1. a-InGaZnO₄, Ga atom (with a share of the trapped electrons; neighbours O at 1.91, 1.98 and 1.98 Å; nearest metal Ga at 2.54 Å; 1.79 Å from the defect) at an O vacancy holding one H (charge -1; as H on metal; the missing O was bonded to 1 In and 2 Ga; nearest metals Ga at 1.7 Å, Ga at 1.8 Å, In at 2.4 Å, Zn at 2.8 Å and Zn at 3.2 Å): DFT-r2SCAN (remark: not checked against measurements; a learned potential made the glass; metals trap two of the electrons, and in HSE06 such forms are almost never as stable as charge +1; without the cell's charged background, about 0.2 eV higher per unit of positive charge; with the core hole its sign may differ) initial-state gallium 1s core-electron binding energy minus its mean value in the film without defects 0.08 eV, initial-state contribution to the Ga 1s binding energy shift, referenced to the same atom with no defect present -0.14 eV
2. amorphous gallium-zinc oxide (1:1 Ga:Zn), Ga atom (bonded to 5 O; 3.92 Å from the defect) at interstitial H (charge +1; as a hydroxyl; nearest metals Zn at 2.3 Å, Zn at 2.4 Å, Zn at 2.4 Å, Zn at 2.6 Å and Ga at 3.6 Å): DFT-r2SCAN (remark: not checked against measurements; a learned potential made the glass; without the cell's charged background, about 0.2 eV higher per unit of positive charge; with the core hole its sign may differ) initial-state gallium 1s core-electron binding energy minus its mean value in the film without defects 0.03 eV, initial-state contribution to the Ga 1s binding energy shift, referenced to the same atom with no defect present -0.03 eV
3. amorphous Ga2O3, Ga atom (bonded to 4 O; 3.27 Å from the defect) at an O vacancy holding one H (charge +1; as H on metal; the missing O was bonded to 3 Ga; nearest metals Ga at 1.6 Å, Ga at 2.8 Å, Ga at 3.0 Å, Ga at 3.1 Å and Ga at 3.3 Å): DFT-r2SCAN (remark: not checked against measurements; a learned potential made the glass; without the cell's charged background, about 0.2 eV higher per unit of positive charge; with the core hole its sign may differ) initial-state gallium 1s core-electron binding energy minus its mean value in the film without defects -0.11 eV, initial-state contribution to the Ga 1s binding energy shift, referenced to the same atom with no defect present 0.18 eV
4. amorphous gallium-zinc oxide (5:1 Ga:Zn), Ga atom (bonded to 4 O; 3.96 Å from the defect) at an O vacancy (charge 0; the missing O was bonded to 3 Ga; nearest metals Ga at 1.4 Å, Ga at 1.6 Å, Ga at 2.0 Å, Ga at 2.8 Å and Zn at 3.1 Å): DFT-r2SCAN (remark: not checked against measurements; a learned potential made the glass; with the core hole its sign may differ) initial-state gallium 1s core-electron binding energy minus its mean value in the film without defects 0.25 eV, initial-state contribution to the Ga 1s binding energy shift, referenced to the same atom with no defect present 0.03 eV
5. amorphous In-Ga-Zn oxide (In:Ga:Zn = 2:1:1), Ga atom (bonded to 4 O; 2.10 Å from the defect) at an O vacancy (charge +2; the missing O was bonded to 1 In, 2 Ga and 1 Zn; nearest metals Ga at 2.1 Å, Ga at 2.3 Å, In at 2.7 Å, Ga at 3.0 Å and Zn at 3.0 Å): DFT-r2SCAN (remark: not checked against measurements; a learned potential made the glass; includes a lasting rearrangement of the glass; without the cell's charged background, about 0.2 eV higher per unit of positive charge; with the core hole its sign may differ) initial-state gallium 1s core-electron binding energy minus its mean value in the film without defects 0.52 eV, initial-state contribution to the Ga 1s binding energy shift, referenced to the same atom with no defect present 0.10 eV
6. amorphous indium-gallium oxide (1:2 In:Ga), Ga atom (bonded to 5 O; 3.22 Å from the defect) at an O vacancy holding one H (charge -1; as H on metal; the missing O was bonded to 1 In and 2 Ga; nearest metals Ga at 1.7 Å, Ga at 1.9 Å, In at 2.2 Å, In at 3.2 Å and Ga at 3.5 Å): DFT-r2SCAN (remark: not checked against measurements; a learned potential made the glass; the structure isn't a minimum in HSE06; metals trap two of the electrons, and in HSE06 such forms are almost never as stable as charge +1; without the cell's charged background, about 0.2 eV higher per unit of positive charge; with the core hole its sign may differ) initial-state gallium 1s core-electron binding energy minus its mean value in the film without defects 0.05 eV, initial-state contribution to the Ga 1s binding energy shift, referenced to the same atom with no defect present 0.05 eV
7. amorphous In-Ga oxide (In:Ga = 2:1), Ga atom (bonded to 4 O; 3.58 Å from the defect) at interstitial H (charge -1; as H on metal; nearest metals Ga at 1.7 Å, In at 1.9 Å, In at 2.9 Å, In at 3.2 Å and Ga at 3.6 Å): DFT-r2SCAN (remark: not checked against measurements; a learned potential made the glass; usually not the lowest form at this charge; without the cell's charged background, about 0.2 eV higher per unit of positive charge; with the core hole its sign may differ) initial-state gallium 1s core-electron binding energy minus its mean value in the film without defects 0.20 eV, initial-state contribution to the Ga 1s binding energy shift, referenced to the same atom with no defect present -0.06 eV
8. amorphous gallium-zinc oxide (2:1 Ga:Zn), Ga atom (bonded to 4 O; 3.08 Å from the defect) at an O vacancy (charge 0; the missing O was bonded to 2 Ga and 1 Zn; nearest metals Zn at 1.5 Å, Ga at 1.6 Å, Ga at 1.8 Å, Ga at 3.1 Å and Ga at 3.3 Å): DFT-r2SCAN (remark: not checked against measurements; a learned potential made the glass; with the core hole its sign may differ) initial-state gallium 1s core-electron binding energy minus its mean value in the film without defects 0.09 eV, initial-state contribution to the Ga 1s binding energy shift, referenced to the same atom with no defect present -0.06 eV
9. amorphous indium-gallium oxide (1:5 In:Ga), Ga atom (neighbours O at 1.87, 1.90, 2.00 and 2.12 Å; H at 1.57 Å; nearest metal Ga at 3.00 Å; 1.57 Å from the defect) at interstitial H (charge -1; as H on metal; nearest metals Ga at 1.6 Å, Ga at 2.3 Å, Ga at 2.4 Å, Ga at 2.8 Å and Ga at 3.0 Å): DFT-r2SCAN (remark: not checked against measurements; a learned potential made the glass; usually not the lowest form at this charge; without the cell's charged background, about 0.2 eV higher per unit of positive charge; with the core hole its sign may differ) initial-state gallium 1s core-electron binding energy minus its mean value in the film without defects -0.27 eV, initial-state contribution to the Ga 1s binding energy shift, referenced to the same atom with no defect present -0.23 eV
10. non-crystalline In–Ga–Zn oxide with [In]:[Ga]:[Zn] = 3:2:1, Ga atom (neighbours O at 1.82, 1.87 and 1.90 Å; H at 1.65 Å; nearest metal In at 3.23 Å; 1.65 Å from the defect) at an O vacancy holding two H (charge +2; as one H on metal and a hydroxyl; the missing O was bonded to 2 In, 1 Ga and 1 Zn; nearest metals Zn at 1.8 Å, Ga at 1.9 Å, In at 2.8 Å, In at 2.8 Å and In at 3.2 Å): DFT-r2SCAN (remark: not checked against measurements; a learned potential made the glass; without the cell's charged background, about 0.2 eV higher per unit of positive charge; with the core hole its sign may differ) initial-state gallium 1s core-electron binding energy minus its mean value in the film without defects 0.48 eV, initial-state contribution to the Ga 1s binding energy shift, referenced to the same atom with no defect present 0.47 eV
11. non-crystalline In–Ga–Zn oxide with [In]:[Ga]:[Zn] = 2:3:1, Ga atom (with a share of the trapped electrons; neighbours O at 1.92, 1.92 and 1.93 Å; nearest metal Zn at 2.54 Å; 1.42 Å from the defect) at an O vacancy with one H 2.5 Å away (charge -1; as H on metal; the missing O was bonded to 2 Ga and 1 Zn; the metals nearest to the vacant site are Ga at 1.4 Å, Zn at 1.6 Å, Ga at 2.9 Å, Ga at 3.4 Å and Zn at 3.4 Å): DFT-r2SCAN (remark: not checked against measurements; a learned potential made the glass; metals trap two of the electrons, and in HSE06 such forms are almost never as stable as charge +1; without the cell's charged background, about 0.2 eV higher per unit of positive charge; with the core hole its sign may differ) initial-state gallium 1s core-electron binding energy minus its mean value in the film without defects -0.30 eV, initial-state contribution to the Ga 1s binding energy shift, referenced to the same atom with no defect present -0.34 eV
12. non-crystalline In–Ga–Zn oxide with [In]:[Ga]:[Zn] = 1:4:1, Ga atom (bonded to 4 O; 3.48 Å from the defect) at an O vacancy (charge 0; the missing O was bonded to 1 In and 2 Ga; nearest metals Ga at 1.8 Å, In at 1.8 Å, Ga at 2.6 Å, Ga at 3.3 Å and Ga at 3.3 Å): DFT-r2SCAN (remark: not checked against measurements; a learned potential made the glass; with the core hole its sign may differ) initial-state gallium 1s core-electron binding energy minus its mean value in the film without defects -0.50 eV, initial-state contribution to the Ga 1s binding energy shift, referenced to the same atom with no defect present 0.02 eV
13. amorphous gallium-zinc oxide (1:2 Ga:Zn), Ga atom (bonded to 4 O; 3.33 Å from the defect) at an O vacancy (charge +2; the missing O was bonded to 1 Ga and 2 Zn; nearest metals Zn at 1.7 Å, Ga at 2.6 Å, Zn at 3.1 Å, Zn at 3.2 Å and Ga at 3.3 Å): DFT-r2SCAN (remark: not checked against measurements; a learned potential made the glass; without the cell's charged background, about 0.2 eV higher per unit of positive charge; with the core hole its sign may differ) initial-state gallium 1s core-electron binding energy minus its mean value in the film without defects 0.25 eV, initial-state contribution to the Ga 1s binding energy shift, referenced to the same atom with no defect present -0.04 eV
14. amorphous In-Ga oxide (In:Ga = 1:1), Ga atom (bonded to 4 O; 3.94 Å from the defect) at interstitial H (charge -1; as a hydroxyl; nearest metals In at 2.4 Å, Ga at 2.6 Å, In at 2.8 Å, Ga at 3.1 Å and Ga at 3.3 Å): DFT-r2SCAN (remark: not checked against measurements; a learned potential made the glass; metals trap two of the electrons, and in HSE06 such forms are almost never as stable as charge +1; without the cell's charged background, about 0.2 eV higher per unit of positive charge; with the core hole its sign may differ) initial-state gallium 1s core-electron binding energy minus its mean value in the film without defects 0.33 eV, initial-state contribution to the Ga 1s binding energy shift, referenced to the same atom with no defect present 0.25 eV
15. amorphous In-Ga-Zn oxide (In:Ga:Zn = 2:1:3), Ga atom (bonded to 4 O; 2.58 Å from the defect) at interstitial H (charge +1; as a hydroxyl; nearest metals In at 2.6 Å, Ga at 2.6 Å, In at 2.7 Å, In at 3.1 Å and In at 3.2 Å): DFT-r2SCAN (remark: not checked against measurements; a learned potential made the glass; includes a lasting rearrangement of the glass; without the cell's charged background, about 0.2 eV higher per unit of positive charge; with the core hole its sign may differ) initial-state gallium 1s core-electron binding energy minus its mean value in the film without defects -0.01 eV, initial-state contribution to the Ga 1s binding energy shift, referenced to the same atom with no defect present -0.13 eV
16. non-crystalline In–Ga–Zn oxide with [In]:[Ga]:[Zn] = 1:3:6, Ga atom (bonded to 4 O; 3.86 Å from the defect) at an O vacancy holding one H (charge +1; as H on metal; the missing O was bonded to 4 Zn; nearest metals Zn at 2.0 Å, Zn at 2.0 Å, Zn at 2.9 Å, Zn at 2.9 Å and Zn at 3.3 Å): DFT-r2SCAN (remark: not checked against measurements; a learned potential made the glass; without the cell's charged background, about 0.2 eV higher per unit of positive charge; with the core hole its sign may differ) initial-state gallium 1s core-electron binding energy minus its mean value in the film without defects -0.08 eV, initial-state contribution to the Ga 1s binding energy shift, referenced to the same atom with no defect present 0.05 eV
17. amorphous gallium-zinc oxide (1:5 Ga:Zn), Ga atom (bonded to 4 O; 2.72 Å from the defect) at an O vacancy (charge +2; the missing O was bonded to 1 Ga and 2 Zn; nearest metals Zn at 2.2 Å, Zn at 2.3 Å, Ga at 2.7 Å, Ga at 3.1 Å and Zn at 3.3 Å): DFT-r2SCAN (remark: not checked against measurements; a learned potential made the glass; includes a lasting rearrangement of the glass; without the cell's charged background, about 0.2 eV higher per unit of positive charge; with the core hole its sign may differ) initial-state gallium 1s core-electron binding energy minus its mean value in the film without defects -0.02 eV, initial-state contribution to the Ga 1s binding energy shift, referenced to the same atom with no defect present 0.10 eV